Calculated properties

| formula | space group | system | theory | remark | result |
|---|---|---|---|---|---|
| Zr3C2 | P63/mmc | - | AM05 | - | average DOS within approximately ±0.2 eV of the Fermi level 0.257 states/eV per atom |
| vanadium dioxide | P42/mnm, #136 | cell parameters taken from SnO2 | DFT-r2SCAN | - | average DOS within approximately ±0.2 eV of the Fermi level 0.610 states/eV per atom; degree of spin polarisation around EF 100 %; maximum spin magnetic moment on a single atom 1.314 μB |
| PbSiCO | P3m1, #156 | - | PBE+U | - | average DOS within approximately ±0.2 eV of the Fermi level 0.441 states/eV per atom |
| PdNiSn2 | Pmc21 | -1.5% uniaxial strain along [010] | DFT-PBE | - | average DOS within approximately ±0.2 eV of the Fermi level 0.278 states/eV per atom |
| Ru3CoNb2Ti2 | Fmmm, #69 | biaxially strained by -2.25% in the (100) plane | DFT-PBE | doubtful | average DOS within approximately ±0.2 eV of the Fermi level 1.099 states/eV per atom |
| Au4NaSb2 | R-3m, #166 | - | DFT-PBE | - | average DOS within approximately ±0.2 eV of the Fermi level 0.270 states/eV per atom |
| RuFe | Cmmm | - | DFT-r2SCAN | - | average DOS within approximately ±0.2 eV of the Fermi level 0.802 states/eV per atom; mean Fermi velocity ⟨vF⟩ 4.454 10⁵ m/s; degree of spin polarisation around EF 18.05 %; maximum spin magnetic moment on a single atom 3.056 μB |
| AlMnLa2O6 | P4/mmm, #123 | P = 5 GPa | DFT-PBE | doubtful | average DOS within approximately ±0.2 eV of the Fermi level 0.181 states/eV per atom; degree of spin polarisation around EF -36.93 % |
| Ni2La2I | P-6m2, #187 | -2.25% biaxial (11-20) strain at constant perpendicular cell length | DFT-PBE | - | average DOS within approximately ±0.2 eV of the Fermi level 0.941 states/eV per atom; total energy per atom referenced to zero strain 9.460 meV/atom; ⟨σ∥⟩ (tension positive) -2.757 GPa |
| Ni3Pd2PtSi3 | Amm2, #38 | under +3.38% shear between [010] and [001] | r2SCAN+rVV10 | - | average DOS within approximately ±0.2 eV of the Fermi level 0.237 states/eV per atom |
| AgRu2Nb | Fm-3m, #225 | - | DFT-PBE | - | average DOS within approximately ±0.2 eV of the Fermi level 1.306 states/eV per atom; mean Fermi velocity ⟨vF⟩ 3.111 10⁵ m/s |
| Cd2AsI | P3m1, #156 | - | DFT-r2SCAN | - | average DOS within approximately ±0.2 eV of the Fermi level 0.078 states/eV per atom |
| Si2CGe | P3m1, #156 | P = 4 GPa | revTPSS | - | average DOS within approximately ±0.2 eV of the Fermi level 0.262 states/eV per atom; mean Fermi velocity ⟨vF⟩ 6.457 10⁵ m/s |
| CoIr2FeTi4 | R-3m, #166 | - | RPBE | - | average DOS within approximately ±0.2 eV of the Fermi level 0.616 states/eV per atom; degree of spin polarisation around EF 49.57 %; maximum spin magnetic moment on a single atom 1.328 μB |
| SnRuSr2O6 | I4/m, #87 | - | DFT-PBE | not the ground state | average DOS within approximately ±0.2 eV of the Fermi level 0.423 states/eV per atom; degree of spin polarisation around EF -99.67 %; maximum spin magnetic moment on a single atom 1.412 μB |
| Nb2CSi | R-3m, #166 | P = 5 GPa | RPBE | - | average DOS within approximately ±0.2 eV of the Fermi level 0.667 states/eV per atom; mean Fermi velocity ⟨vF⟩ 4.730 10⁵ m/s |
| CuAgZr4 | C2/m, #12 | +2.25% strain along the [010] axis, no transverse cell relaxation | DFT-PBEsol | - | average DOS within approximately ±0.2 eV of the Fermi level 0.670 states/eV per atom; total energy per atom referenced to zero strain 5.031 meV/atom; uniaxial stress (+ tensile, − compressive) 3.690 GPa |
| ordered PtSe1.5Te0.5 | P3m1, #156 | - | DFT (LDA) | - | average DOS within approximately ±0.2 eV of the Fermi level 0.322 states/eV per atom |
| Sn2GaCuO6 | Pmm2, #25 | - | DFT-PBEsol | - | average DOS within approximately ±0.2 eV of the Fermi level 0.158 states/eV per atom; degree of spin polarisation around EF -58.98 %; maximum spin magnetic moment on a single atom 0.145 μB |
| In4Ag3Au | P3m1, #156 | uniaxially strained by +2.4% along [0001] | RPBE | - | average DOS within approximately ±0.2 eV of the Fermi level 0.298 states/eV per atom |
| VHfSi4 | Amm2, #38 | under +6.75% shear between [100] and [010] | DFT-PBE | - | average DOS within approximately ±0.2 eV of the Fermi level 0.559 states/eV per atom; total energy per atom referenced to zero strain 21.27 meV/atom; shear stress 7.022 GPa |
| ScNi3 | Pm-3m | on the lattice of ScPd3 | DFT-PBEsol | - | average DOS within approximately ±0.2 eV of the Fermi level 1.146 states/eV per atom; mean Fermi velocity ⟨vF⟩ 1.886 10⁵ m/s; degree of spin polarisation around EF -55.12 %; isotropic shear modulus μ (Hill approximation) 37.96 GPa; Hill-averaged Young's modulus 90.17 GPa; second-order elastic constant C11 87.70 GPa |
| CoMnLi2As2 | P-4m2, #115 | biaxially strained by -2.4% in the (001) plane | DFT-PBEsol | - | average DOS within approximately ±0.2 eV of the Fermi level 0.576 states/eV per atom; degree of spin polarisation around EF -2.89 %; maximum spin magnetic moment on a single atom 2.477 μB |
| InGaNAs | P3m1 | - | DFT (LDA) | - | average DOS within approximately ±0.2 eV of the Fermi level 0.331 states/eV per atom |
| NiBNP | P-6m2, #187 | biaxially strained by +2.4% in the (0001) plane | DFT-r2SCAN | - | average DOS within approximately ±0.2 eV of the Fermi level 0.531 states/eV per atom |
| Ce2BeAs2Te | P-6m2, #187 | P = 3 GPa | DFT-PBEsol | doubtful | average DOS within approximately ±0.2 eV of the Fermi level 2.143 states/eV per atom; degree of spin polarisation around EF 92.25 % |
| BiO2 | P42/mnm | - | DFT-PBE | - | average DOS within approximately ±0.2 eV of the Fermi level 0.379 states/eV per atom |
| niobium dioxide | I41/amd, #141 | P = 3 GPa | DFT-PBE | - | average DOS within approximately ±0.2 eV of the Fermi level 0.249 states/eV per atom |
| nickel oxide | - | 2D sheet, cell parameters taken from SnO | optB88-vdW | - | average DOS within approximately ±0.2 eV of the Fermi level 1.104 states/eV per atom |
| copper dialuminide | I4/mmm, #139 | biaxially strained by -1.2% in the (001) plane | DFT-PBEsol | - | average DOS within approximately ±0.2 eV of the Fermi level 0.342 states/eV per atom; mean Fermi velocity ⟨vF⟩ 11.56 10⁵ m/s; total energy per atom referenced to zero strain 2.691 meV/atom; ⟨σ∥⟩ (tension positive) -2.625 GPa |
| ordered Pd2Ge0.5Si0.5 | P-6m2, #187 | - | DFT-r2SCAN | - | average DOS within approximately ±0.2 eV of the Fermi level 0.452 states/eV per atom |
| Li2NF | P-6m2, #187 | P = 5 GPa | DFT-r2SCAN | - | average DOS within approximately ±0.2 eV of the Fermi level 0.099 states/eV per atom |